DFT results

| crystal | space group | case | theory | distance between the Si-C neighbours that the load stretches most (at 0% compressive strain) [Å] | distance between the Si-C neighbours that the load stretches most (at 0.8% compressive strain) [Å] | distance between the Si-C neighbours that the load stretches most (at 2% compressive strain) [Å] | distance between the Si-C neighbours that the load stretches most (at 4% compressive strain) [Å] | distance between the Si-C neighbours that the load stretches most (at 6% compressive strain) [Å] | distance between the Si-C neighbours that the load stretches most (at 8% compressive strain) [Å] |
|---|---|---|---|---|---|---|---|---|---|
| silicon carbide | P63mc, #186 | 4H polytype, in compression along [2-1-10], other stresses relaxed | r2SCAN meta-GGA | 1.882 | 1.882 | 1.880 | 1.877 | 1.874 | 1.869 |